First-principles data

We ran PET-OMAD-S (machine-learned potential) on Ta2Si (space group I4/mcm) (-3% biaxial strain in the (001) plane) and found that its strain energy is 28.27 meV atom⁻¹ and its average in-plane stress (tensile positive) is -10.38 GPa.
We ran HSE06 on CaAgGaTe3 (space group Cm) (remark: doubtful: it includes the strain energy of another functional's geometry) and found that its formation energy per atom is -0.74 eV/atom.
When CuAl2AsTe2 (space group I-4m2) is calculated with MS2 (remark: doubtful: it includes the strain energy of another functional's geometry), the formation energy per atom is -0.42 eV/atom.
When NbNi2Al3 (space group #123) is calculated with HSE06, the V/N is 13.3 Å³/atom.
When ordered Sn0.5Ge1.5Pb3 (space group #119) is calculated with PBEsol, the near-Fermi-level density of states (DOS, window half-width ≈ 0.2 eV) is 0.226 states/eV per atom, the polycrystalline shear modulus in the Voigt-Reuss-Hill approximation is 14.40 GPa, the Hill Young's modulus EH is 38.25 GPa, the elastic stiffness constant C11 is 59.24 GPa, the elastic stiffness constant C12 is 21.03 GPa and the elastic stiffness constant C13 is 31.17 GPa.
When Zr2CSi (space group #26) is calculated with PBEsol, the room-temperature resistivity is 44.2 μΩ-cm.
We ran PBEsol on NaLiMgTe2 (space group #156) and found that its harmonic mean of the directional hole effective masses is 0.604 m_0, its polycrystalline shear modulus in the Voigt-Reuss-Hill approximation is 13.42 GPa, its Hill Young's modulus EH is 34.14 GPa, its elastic stiffness constant C11 is 49.57 GPa and its elastic stiffness constant C12 is 20.73 GPa.
When ordered Mg0.25Cd0.25Zn0.5O (space group #65) (+1.5% [010]/[001] shear strain) is calculated with N12, the lowest ω_opt(Γ) (< 0 if imaginary) is -47.80 1/cm.
We ran r2SCAN on SbInO3 (space group R3c) (remark: doubtful) and found that its highest Γ-point phonon frequency of the simulation cell is 721.5 1/cm.
When MnGa (space group #221) is calculated with r2SCAN+rVV10, the total magnetic moment per atom is 1.72 μB/atom.
When IrSnTe (space group #14) (biaxially strained by -3% in the (001) plane) is calculated with r2SCAN, the a-axis length is 6.501 angstrom, the b-axis length is 6.408 angstrom, the lattice parameter c is 6.819 angstrom, the volumetric mass density is 11.15 g/cc, the avg. NN distance rNN is 2.595 angstrom and the min. Te–1NN distance is 2.578 angstrom.
We ran r2SCAN on AgMg2GaSe4 (space group #121) (remark: without LO-TO splitting) and found that its top zone-centre optical mode is 283 1/cm.
We ran HISS on ordered Zr2.5Ti0.5Sn (space group #139) and found that its V/N is 21.6 Å³/atom.
When Ni2CuIn (space group #123) is calculated with PBEsol, the incompressibility is 166 GPa.
When BeCd2Se3 (space group P3m1) is calculated with r2SCAN (remark: without LO-TO splitting), the top zone-centre optical mode is 547 1/cm.
When Sc3S4 (space group I4/mmm) (+0.8% biaxial strain in the (100) plane) is calculated with HSE06, the near-Fermi-level density of states (DOS, window half-width ≈ 0.2 eV) is 0.222 states/eV per atom, the strain energy is 1.759 meV atom⁻¹ and the average in-plane stress (tensile positive) is 1.739 GPa.
We ran G0W0+BSE on Cs2LiAlCl6 (space group #225) and found that its ground-state direct-exciton binding energy is 0.853 eV and its index of refraction at 589 nm (excitons included) is 1.761.
We ran mBEEF on K2SrIn (space group #123) and found that its formation energy per atom is 0.10 eV/atom.
We ran HSE06 on Ca2AlNbO6 (space group #225) and found that its theoretical VBM–CBM gap is 4.60 eV.
When CdHg2Zn3S6 (space group P3m1) is calculated with PBEsol, the V/N is 22.0 Å³/atom.
When ordered K0.5Rb1.5PtH2 (space group #115) (uniaxial strain ∥ [100]: -2.4%) is calculated with WC, the V/N is 25.0 Å³/atom.
We ran PBEsol on spinel ZnGa2O4 (uniaxial strain ∥ [110]: +1.5%) and found that its lowest ω_opt(Γ) (< 0 if imaginary) is 123.8 1/cm.
When ordered Cd0.2Zn0.8Se0.6Te0.4 (space group #44) is calculated with LDA, the V/N is 25.1 Å³/atom.
When HfNbV2C4 (space group #10) is calculated with PBEsol, the Debye temperature from elastic wave velocities is 752.1 K.
When wurtzite-stannite CdCu2SiS4 is calculated with HSE06, the lowest ω_opt(Γ) (< 0 if imaginary) is 54.30 1/cm.
We ran r2SCAN-L on Mg3Zn3Se5Te (space group #156) and found that its formation energy per atom is -1.03 eV/atom.
We ran PBEsol on YCo2Ag (space group #123) (at the lattice parameters of ScCo2Ag) and found that its near-Fermi-level density of states (DOS, window half-width ≈ 0.2 eV) is 0.964 states/eV per atom, its Fermi velocity averaged over the Fermi surface is 2.579 10⁵ m/s, its electron spin polarization in an energy window around EF is -80.51 % and its highest spin magnetic moment among all atomic sites is 0.914 Bohr magnetons.
We ran HSE06 on LaNi2Ga2 (space group #139) and found that its V/N is 17.8 Å³/atom.
When CsLiSnBr4Cl2 (space group #5) (under biaxial strain of -3% in the (001) plane, other dimensions fixed) is calculated with rSCAN, the theoretical VBM–CBM gap is 2.71 eV.
We ran r2SCAN on BaAgGaSn2 (space group #107) and found that its formation energy per atom is -0.46 eV/atom.
We ran PBEsol on K4SeSO6 (space group #156) (under biaxial strain of -3% in the (0001) plane, other dimensions fixed) and found that its theoretical VBM–CBM gap is 4.38 eV.
We ran LDA on AuPbAs (space group #156) and found that its near-Fermi-level density of states (DOS, window half-width ≈ 0.2 eV) is 0.205 states/eV per atom.